Calculated properties

Q: What does r2SCAN+rVV10 give for orthorhombic TiSnSe3 (space group Pnma, orthorhombic)?
A: The mean Bader charge on titanium atoms is 1.73 e, the mean Bader charge on tin atoms is 0.94 e and the mean Bader charge on selenium atoms is -0.89 e.

Task: estimate the r2SCAN+rVV10 result for 2H-NbSe2.
Answer: mean Bader charge on niobium atoms 1.53 e and mean Bader charge on selenium atoms -0.77 e

Q: What does DFT (r2SCAN) give for MnFePt14 (space group Amm2)?
A: The mean Bader charge on manganese atoms is 1.06 e, the mean Bader charge on iron atoms is 0.95 e and the mean Bader charge on platinum atoms is -0.14 e.

Q: What does DFT (r2SCAN) give for hexagonal LaFe2Ni3 (space group P6/mmm, hexagonal)?
A: The mean Bader charge on lanthanum atoms is 1.41 e, the mean Bader charge on iron atoms is 0.10 e and the mean Bader charge on nickel atoms is -0.54 e.

Q: What does r2SCAN+rVV10 give for triclinic Tl2HgGeCl6 (space group P-1, triclinic)?
A: The mean Bader charge on thallium atoms is 0.79 e, the mean Bader charge on mercury atoms is 0.94 e, the mean Bader charge on germanium atoms is 1.21 e and the mean Bader charge on chlorine atoms is -0.62 e.

Q: What does DFT (r2SCAN) give for tetragonal W3NiRh4 (space group I4/mmm, tetragonal)?
A: The mean Bader charge on tungsten atoms is 0.81 e, the mean Bader charge on nickel atoms is -0.06 e and the mean Bader charge on rhodium atoms is -0.59 e.

Task: estimate the DFT (r2SCAN) result for orthorhombic V12Al3Ge (space group Pmmm, orthorhombic).
Answer: mean Bader charge on vanadium atoms 0.22 e, mean Bader charge on aluminum atoms -0.41 e and mean Bader charge on germanium atoms -1.43 e

Task: estimate the DFT (r2SCAN) result for cubic Ba6Sr2Au (space group Fm-3m, cubic).
Answer: mean Bader charge on barium atoms 0.60 e, mean Bader charge on strontium atoms -0.81 e and mean Bader charge on gold atoms -1.84 e

Task: estimate the DFT (r2SCAN) result for monoclinic Na(C2H5O2N)(NO3) (space group Cc, monoclinic).
Answer: mean Bader charge on sodium atoms 0.91 e, mean Bader charge on carbon atoms 1.02 e, mean Bader charge on oxygen atoms -0.88 e, mean Bader charge on nitrogen atoms -0.15 e and mean Bader charge on hydrogen atoms 0.35 e

Task: estimate the DFT (r2SCAN) result for orthorhombic Zr2ZnP (space group Amm2, orthorhombic).
Answer: mean Bader charge on zirconium atoms 1.33 e, mean Bader charge on zinc atoms -0.94 e and mean Bader charge on phosphorus atoms -1.72 e

Task: estimate the DFT (r2SCAN) result for orthorhombic Y2Ir3Ge5 (space group Ibam, orthorhombic).
Answer: mean Bader charge on yttrium atoms 1.78 e, mean Bader charge on iridium atoms -1.25 e and mean Bader charge on germanium atoms 0.04 e

Q: What does DFT (r2SCAN) give for Pu(BH4)2 (space group R-3m)?
A: The mean Bader charge on plutonium atoms is 1.60 e, the mean Bader charge on boron atoms is 1.81 e and the mean Bader charge on hydrogen atoms is -0.65 e.